Simulation summary

| Compound | Symmetry | Case | Theory | Result |
|---|---|---|---|---|
| CoNiAs | #129 | - | PBEsol | heat of formation -0.28 eV atom⁻¹ |
| NaCuGa2Te4 | #121 | - | r2SCAN | density 5.014 g/cc; mean nearest-neighbour distance 2.656 Å; lattice constant a 6.145 Å; unit-cell parameter c 12.92 Å; ⟨d⟩ from the Na site to its 4 NNs 2.901 Å |
| PdTl2F5 | P4/mmm | - | vdW-DF-cx | calculated E_gap 0.00 eV |
| CoWAs2 | #194 | - | LDA | heat of formation -0.23 eV atom⁻¹ |
| Pd2AgSb | P4/mmm | - | BLYP | volume 19.1 Å³ per atom |
| Nb3HfO8 | #47 | - | r2SCAN | volume 12.0 Å³ per atom |
| SrCaAl2O5 | #8 | - | PBEsol+D3 | conduction-band effective mass 0.43 m₀ |
| BaSnF6 | #225 | +1.6% biaxial strain parallel to (111) | HSE06 | calculated E_gap 8.10 eV |